Computed values

Q: What does r2SCAN give for an O atom (bonded to 3 Ga; 3.00 Å from the defect) at an O vacancy holding one H (charge +1; as H on metal; the missing O was bonded to 3 Ga; nearest metals Ga at 1.7 Å, Ga at 1.8 Å, Ga at 2.6 Å, Ga at 3.3 Å and Ga at 3.4 Å) in amorphous Ga-Zn mixed oxide with a molar Ga-to-Zn ratio of 5:1 (remark: not checked against measurements; a learned potential made the glass; includes a lasting rearrangement of the glass; without the cell's charged background, about 0.2 eV higher per unit of positive charge; with the core hole its sign may differ)?
A: The initial-state O 1s core-level binding energy shift relative to the O average in the defect-free film is 0.46 eV and the initial-state O 1s core-level binding energy shift relative to the same atom in the defect-free structure is -0.05 eV.

Task: estimate the r2SCAN result for an O atom (bonded to 4 Zn; 3.96 Å from the defect) at interstitial H (charge +1; as a hydroxyl; nearest metals Zn at 2.4 Å, In at 2.6 Å, In at 2.7 Å, In at 2.7 Å and Zn at 3.0 Å) in amorphous In-Zn mixed oxide with a molar In-to-Zn ratio of 2:1 (remark: not checked against measurements; a learned potential made the glass; includes a lasting rearrangement of the glass; without the cell's charged background, about 0.2 eV higher per unit of positive charge; with the core hole its sign may differ).
Answer: initial-state O 1s core-level binding energy shift relative to the O average in the defect-free film -0.35 eV and initial-state O 1s core-level binding energy shift relative to the same atom in the defect-free structure -0.20 eV

Task: estimate the r2SCAN result for an O atom (neighbours Ga at 1.86 Å (which has 4 O), Ga at 1.90 Å (5 O), Ga at 1.90 Å (5 O)) in amorphous In-Ga oxide (In:Ga = 1:5) (defect-free, quenched sample 6) (remark: not checked against measurements; a learned potential made the glass).
Answer: initial-state O 1s core-level binding energy shift relative to the O average in the defect-free film -0.08 eV

Task: estimate the r2SCAN result for an O atom (bonded to 1 In, 1 Ga and 2 Zn; 1.86 Å from the defect) at interstitial H (charge +1; as a hydroxyl; nearest metals In at 2.6 Å, In at 2.6 Å, In at 2.6 Å, Zn at 2.7 Å and Zn at 3.0 Å) in non-crystalline InGaZnO4 formed by cooling at 3 kelvin per picosecond (remark: not checked against measurements; a learned potential made the glass; without the cell's charged background, about 0.2 eV higher per unit of positive charge; with the core hole its sign may differ).
Answer: initial-state O 1s core-level binding energy shift relative to the O average in the defect-free film -0.01 eV and initial-state O 1s core-level binding energy shift relative to the same atom in the defect-free structure 0.13 eV